First-principles data

gas-phase dissociative attachment (e + As(SH)2 → SH + As(SH)⁻) / CCSD(T)//ωB97X-D3(BJ) (remark: not checked against measurements) / thermochemical threshold at 0 K 1.16 eV
gas-phase dissociative ionization e⁻ + MoMe5 → MoMe4 + CH3⁺ + 2 e⁻ / B2GP-PLYP-D3(BJ)//ωB97X-D3(BJ) (remark: not checked against measurements) / thermochemical threshold at 0 K 11.11 eV
dissociative ionization of gaseous CH3CF=CH2 to CH3CFCH⁺ + H + 2e⁻ by electron impact, parent molecule: 2-fluoropropene / ωB97M-V//ωB97X-D3(BJ) / thermochemical threshold at 0 K 13.80 eV
the gas-phase dissociative ionization e⁻ + Ag(CNMe) → Ag + CNMe⁺ + 2 e⁻, CNMe: methyl isocyanide / PBE0-D3(BJ)//ωB97X-D3(BJ) (remark: not checked against measurements) / thermochemical threshold at 0 K 11.50 eV
gas-phase dissociative electron attachment e⁻ + Hf(NH2)2(NMe2)2 → Hf(NH2)(NMe2)2 + NH2⁻ / PBE0-D3(BJ)//ωB97X-D3(BJ) (remark: not checked against measurements) / thermochemical threshold at 0 K 3.88 eV
Ir⁻ formation from gaseous Ir(OAc) by electron attachment with loss of neutral OAc / B2GP-PLYP-D3(BJ)//ωB97X-D3(BJ) (remark: not checked against measurements; a ground state's spin is unsure) / thermochemical threshold at 0 K 1.56 eV
gas-phase dissociative electron attachment e⁻ + TaF4(SMe) → TaF3(SMe)⁻ + F / PBE0-D3(BJ)//ωB97X-D3(BJ) (remark: not checked against measurements) / thermochemical threshold at 0 K 4.48 eV
the gas-phase dissociative ionization e⁻ + CF3C≡CH → CF2CCH + F⁺ + 2 e⁻, parent molecule: 3,3,3-trifluoropropyne / r2SCAN-D4//ωB97X-D3(BJ) / thermochemical threshold at 0 K 22.22 eV
the gas-phase dissociative electron attachment e⁻ + SbCl2(NMe2) → SbCl(NMe2) + Cl⁻ / r2SCAN-D4//ωB97X-D3(BJ) (remark: not checked against measurements) / thermochemical threshold at 0 K -0.05 eV
Cl-atom loss on electron ionization of gaseous WF2Cl (products: WF2⁺ + Cl + 2 e⁻) / B2GP-PLYP-D3(BJ)//ωB97X-D3(BJ) (remark: not checked against measurements) / thermochemical threshold at 0 K 12.50 eV
gas-phase ion-pair formation e⁻ + BEt3 → BEt2⁺ + C2H5⁻ + e⁻ / ωB97M-V//ωB97X-D3(BJ) (remark: not checked against measurements) / thermochemical threshold at 0 K 10.30 eV
loss of Br⁻ from SnF2Br on gas-phase electron attachment to leave neutral SnF2 / B2GP-PLYP-D3(BJ)//ωB97X-D3(BJ) (remark: not checked against measurements) / thermochemical threshold at 0 K -2.22 eV
the gas-phase dissociative ionization e⁻ + SnCl3(NEtMe) → SnCl2(NEtMe)⁺ + Cl + 2 e⁻ / r2SCAN-D4//ωB97X-D3(BJ) (remark: not checked against measurements) / thermochemical threshold at 0 K 11.15 eV
gas-phase dissociative ionization e⁻ + Ti(OMe)3(SMe) → Ti(OMe)2(SMe) + OCH3⁺ (rearranged) + 2 e⁻ / B2GP-PLYP-D3(BJ)//ωB97X-D3(BJ) (remark: not checked against measurements) / thermochemical threshold at 0 K 11.44 eV
gas-phase dissociative electron attachment e⁻ + Ge(OH)(dmap) → Ge(dmap)⁻ (rearranged) + OH, dmap: 1-dimethylamino-2-propoxo / r2SCAN-D4//ωB97X-D3(BJ) (remark: not checked against measurements) / thermochemical threshold at 0 K 4.12 eV
Ge⁻ formation from gaseous Ge(SiH3) by electron attachment with loss of neutral SiH3 / B2GP-PLYP-D3(BJ)//ωB97X-D3(BJ) (remark: not checked against measurements) / thermochemical threshold at 0 K 1.18 eV
electron-induced dipolar dissociation of gaseous WF4(NH2) into WF4⁺ and NH2⁻ / ωB97M-V//ωB97X-D3(BJ) (remark: not checked against measurements) / thermochemical threshold at 0 K 11.95 eV
gas-phase dissociative electron attachment e⁻ + Mg(allyl)2 → Mg(allyl) + allyl⁻ / CCSD(T)//ωB97X-D3(BJ) (remark: not checked against measurements) / thermochemical threshold at 0 K 1.76 eV
gas-phase dissociative ionization e⁻ + AlMe2(NCO) → AlMe2 + NCO⁺ + 2 e⁻ / ωB97M-V//ωB97X-D3(BJ) (remark: not checked against measurements) / thermochemical threshold at 0 K 17.19 eV
gas-phase dissociative ionization e⁻ + HfCl3(NHtBu) → HfCl3 + NHtBu⁺ (rearranged) + 2 e⁻ / PBE0-D3(BJ)//ωB97X-D3(BJ) (remark: not checked against measurements) / thermochemical threshold at 0 K 9.38 eV
gas-phase dissociative electron attachment e⁻ + SiH3(nPr) → SiH2(nPr)⁻ + H / ωB97M-V//ωB97X-D3(BJ) (remark: not checked against measurements) / thermochemical threshold at 0 K 2.66 eV
gas-phase dissociative ionization e⁻ + ZrCl2(OMe)2 → ZrCl(OMe)2⁺ + Cl + 2 e⁻ / PBE0-D3(BJ)//ωB97X-D3(BJ) (remark: not checked against measurements) / thermochemical threshold at 0 K 11.51 eV
electron-impact fragmentation of TiCl(NH3) gas into the cation Ti(NH3)⁺ and the atomic anion Cl⁻ / B2GP-PLYP-D3(BJ)//ωB97X-D3(BJ) (remark: not checked against measurements; a ground state's spin is unsure) / thermochemical threshold at 0 K 6.55 eV
gas-phase dissociative ionization e⁻ + Ru(CO)4(NMe3) → Ru(CO)4⁺ + NMe3 + 2 e⁻ / PBE0-D3(BJ)//ωB97X-D3(BJ) (remark: not checked against measurements) / thermochemical threshold at 0 K 8.49 eV